First-principles data

Calculations on substitutional Mo on the Ru site at the Σ3 (111)[1-10] symmetric tilt grain boundary of CsCl-type RuAl (Γ = 1/0.62 atoms/nm²) with RPBE (remark: not checked against measurements) yield a segregation energy from a substitutional site in bulk RuAl (negative if bound) (most stable site) of -0.75 eV. With PBEsol, we obtain for Ni_Al substitutional defect at the coincidence-site interface of RuAl(110) and cubic (3C) SiC(111) with Si termination (one impurity atom per 1.64 nm², near-coincidence match of 13:20 surface cells, in-plane rotation 16.1°, misfit accommodated by straining SiC 0.8% and -1.3%) (remark: not checked against measurements; an idealized interface, with no sites tried inside the SiC) a segregation energy from a substitutional site in bulk RuAl (negative if bound) (most stable site) of -0.83 eV.